the reaction Ru(EtCp)* + O* → Ru* + cyclo[C(CH2CH3)CHCH(O)CHCH]* on Ru(10-11)
functional: r2SCAN+rVV10//rev-vdW-DF2
remark: this method puts whole depositions too far uphill
reaction energy with each species adsorbed separately: 1.17 eV

the reaction CH3N* → CH3* + N* on Co/Si-terminated CoSi2(110)
functional: optB88-vdW//rev-vdW-DF2
remark: not checked against measurements
reaction energy with each species adsorbed separately: 0.50 eV

CH2C(CH)O(ads) → CH2CO(ads) + CH(ads) on Ni(111)
functional: rev-vdW-DF2
remark: not checked against measurements
reaction energy with each species adsorbed separately: -0.19 eV

reaction Sc(Me-amd)* + H* → Sc* + HMe-amd* on Sc/Si-terminated ScSi(010) (axes c < a < b), HMe-amd: N,N'-dimethylacetamidine, Me-amd: N,N'-dimethylacetamidinate
functional: RPBE//rev-vdW-DF2
remark: this method puts whole depositions too far uphill; the program warned about an electronic state
reaction energy with each species adsorbed separately: 2.06 eV

TiN(111) with θ(O) = 1 at the next N sites and θ(H) = 1/3 on top of the O, reaction Ru(chd)(CO)3 → Ru(chd)(CO)2* + CO (Ru(chd)(CO)3 = tricarbonyl(1,3-cyclohexadiene)ruthenium), lateral cell area: 0.93 nm²
functional: rev-vdW-DF2//r2SCAN+rVV10
remark: not checked against measurements
ΔE_rxn (separated reactants → adsorbed products): 0.45 eV
ΔE_rxn (separated reactants → separated products): 0.71 eV
energy required to desorb the gaseous product: 0.26 eV

the reaction SiCl2F2* → SiCl2F* + F* on Si-terminated TaSi2(10-12)
functional: RPBE//rev-vdW-DF2
remark: not checked against measurements
reaction energy with each species adsorbed separately: -0.15 eV

bond scission of adsorbed SiCH3 that gives CH3* and Si* on molybdenum (110)
functional: r2SCAN+rVV10//rev-vdW-DF2
remark: not checked against measurements
reaction energy with each species adsorbed separately: -0.04 eV

fluorinated monoclinic ZrO2(-111), with 18.0 F per nm², etch step *ZrF4 + HF(g) → *ZrF4-F + H (on 1 O) (HF splitting its H-F bond), at a site with one Zr that starts bonded to O at 1.97, O at 1.99, O at 2.24, F at 2.02, F at 2.07, F at 2.16 and F at 2.36 Å, 1.33 nm² cell
functional: r2SCAN+rVV10
remark: not checked against measurements; the product is barely a minimum; the surface is metastable, as it has a lower form
relative energy of the product (separated reactants = 0): 0.35 eV

reaction RuO2* → RuO* + O* on Al-terminated RuAl(100) precovered with 20.5 O per nm², simulation cell of 1.07 nm² in the surface plane
functional: RPBE//rev-vdW-DF2
remark: this method puts whole depositions too far uphill; the surface itself rearranges; the layer rearranges into a higher form than its reference, and a lower one may exist; an adsorbed state may be short-lived; the layer has a lower arrangement that the search missed; may include a further rebuilding of the surface
reaction energy with each species adsorbed separately: -3.61 eV

Ti(0001) with 3.4 F per nm² on its terrace, etch step *TiF3 + *F → TiF4(g) (the Ti is an adatom, and takes F from the terrace), 1.19 nm² cell
functional: RPBE//r2SCAN+rVV10
remark: not checked against measurements; its electronic state is in doubt; r2SCAN+rVV10's magnetism here may be an artefact
reaction energy including product desorption: 2.69 eV
reaction energy excluding product desorption: 0.31 eV
ΔE_des of the gaseous product: 2.38 eV

amorphous TiO2 surface bearing 4.1 OH groups per nm², reaction O-H* + Ru(EtCp)2 → O-Ru(EtCp)* + EtCpH (Ru(EtCp)2 = bis(ethylcyclopentadienyl)ruthenium) at a full inhibitor layer of aniline (bound by aniline + OH* → C6H6N* + H2O; 2.7 per nm²), less one molecule per cell,, lateral cell area: 1.46 nm²
functional: r2SCAN+rVV10
remark: not checked against measurements; one patch of a glass that a learned potential made; the separated products may be too high
ΔE_rxn (separated reactants → separated products): 0.65 eV

the reaction Al(N(CH3)3)* → Al* + N(CH3)3* on Al-terminated γ-TiAl(110)
functional: RPBE//rev-vdW-DF2
remark: this method puts whole depositions too far uphill
reaction energy with each species adsorbed separately: 0.31 eV

the reaction AlH3Cl* + NiCl* → AlH2Cl* + NiHCl* on Al/Ni-terminated NiAl(110)
functional: r2SCAN+rVV10//rev-vdW-DF2
remark: this method puts whole depositions too far uphill
reaction energy with each species adsorbed separately: -0.26 eV

reaction SiI* + H* → HI* + Si* on Si-terminated NbSi2(10-12)
functional: optB88-vdW//rev-vdW-DF2
remark: not checked against measurements; a pose with a barely broken bond is lower
reaction energy with each species adsorbed separately: 1.45 eV

amorphous MgSiO3, reaction Si-O + HF → Si-F + H-O of one molecule with one Si-O bond, lowest found in a search over such bonds
functional: r2SCAN on r2SCAN+rVV10 geometries
remark: the same calculation in r2SCAN+rVV10 missed its lab check on reaction energies; a learned potential made the glass; the search is unsure in glasses with a metal
ΔEr with respect to the isolated gas molecule and the empty glass host (exothermic if < 0): -1.07 eV

AlN(0001) with three NH2 and one NH3 per four surface Al atoms, reaction NH2* + EtOH → OEt* + NH3 (EtOH = ethanol), lateral cell area: 1.00 nm²
functional: rev-vdW-DF2//r2SCAN+rVV10
remark: not checked against measurements; the polar slab has an unscreened field
ΔE_rxn (separated reactants → separated products): -0.56 eV

the reaction Mo((CH3)3CN)(N(CH3)2)2* → Mo((CH3)3CN)(N(CH3)2)* + N(CH3)2* on Si-terminated Mo3Si(110)
functional: RPBE//rev-vdW-DF2
remark: this method puts whole depositions too far uphill
reaction energy with each species adsorbed separately: -0.52 eV

reaction Cu(hfac)(vtms)* + H* → Cu(vtms)* + Hhfac* on Al-terminated θ-CuAl2(001), Hhfac: hexafluoroacetylacetone (enol), hfac: hexafluoroacetylacetonate, vtms: vinyltrimethylsilane, SiC5H12
functional: r2SCAN+rVV10//rev-vdW-DF2
remark: this method puts whole depositions too far uphill
reaction energy with each species adsorbed separately: -0.58 eV

CH3OH_ads → CH3O_ads + H_ads on aluminum-terminated Al3Ti(110)
functional: rev-vdW-DF2
remark: not checked against measurements
reaction energy with each species adsorbed separately: -0.90 eV

TaNCl3_ad → TaCl3_ad + N_ad on TaN(10-11) (ε phase, N termination)
functional: r2SCAN+rVV10//rev-vdW-DF2
remark: this method puts whole depositions too far uphill
reaction energy with each species adsorbed separately: 0.96 eV

amorphous Ta2O5 surface bearing 4.7 OH groups per nm², reaction [C4H9S]* + MoCl5 → Cl* + [C4H9S]MoCl4 at a full inhibitor layer of butanethiol (bound by BuSH + OH* → C4H9S* + H2O; 3.1 per nm²), lateral cell area: 1.27 nm²
functional: r2SCAN+rVV10
remark: not checked against measurements; one patch of a glass that a learned potential made; other bonds change too; the separated products may be too high; the slab has a lower form
ΔE_rxn (separated reactants → separated products): -0.49 eV

OH(a) → H(a) + O(a) dissociation step on the Co/Si-terminated CoSi(100) facet
functional: optB88-vdW//rev-vdW-DF2
remark: not checked against measurements
reaction energy with each species adsorbed separately: 0.14 eV

MoO2(NH3)Br* decomposition to MoO2(NH3)* + Br* over Mo/N-terminated β-Mo2N(001)
functional: optB88-vdW//rev-vdW-DF2
remark: this method puts whole depositions too far uphill
reaction energy with each species adsorbed separately: -0.47 eV

Si0.5Ge0.5(100), with OH on each dimer's Si and H on its Ge, on alternate sides of the row, reaction OH* + aniline → NHPh* + H2O, lateral cell area: 1.22 nm²
functional: optB88-vdW//r2SCAN+rVV10
remark: not checked against measurements; one random arrangement of the alloy
ΔE_rxn (separated reactants → adsorbed products): -0.59 eV
ΔE_rxn (separated reactants → separated products): 0.07 eV
energy required to desorb the gaseous product: 0.66 eV